Computed values

In4Ga2P5As (P3m1) (+4.5% uniaxial strain along [1-100]) was studied in evGW0@r²SCAN, where its calculated smallest direct gap equals 0.687 eV.
BaLa2CdS5 (I4/mcm) was studied in r²SCAN, where its calculated smallest direct gap equals 1.586 eV.
Within evGW0@r²SCAN, alpha-mercurous molybdate is found to have a calculated smallest direct gap of 3.178 eV.
Within HSE, MgCuP (P4/nmm) is found to have a calculated smallest direct gap of 1.160 eV, a hole mass (harmonic mean over directions) of 0.192 m_e, a shear modulus (Hill average) of 49.68 GPa, a Young's modulus (Hill average) of 127.1 GPa, an elastic constant C11 of 184.5 GPa and an elastic constant C12 of 24.82 GPa.
Within PBE0, Y2ScAlO6 (R-3) (-1.6% uniaxial strain along [0001]) is found to have a calculated smallest direct gap of 6.779 eV.
Within MN12-SX, Al6Si5 (R-3c) (+2% uniaxial strain along [0001], other dimensions held) is found to have a calculated smallest direct gap of 1.208 eV and a hole mass (harmonic mean over directions) of 0.392 m_e.
Rb2Zn3Cd5P2As4 (Fmm2) (on the lattice of Cs2Zn3Cd5P2As4) was studied in HSE, where its calculated smallest direct gap equals 0.946 eV.
Within BEEF-vdW, SrPdO3 (P6_3/mmc) (on the lattice of BaPdO3) is found to have a calculated smallest direct gap of 1.587 eV.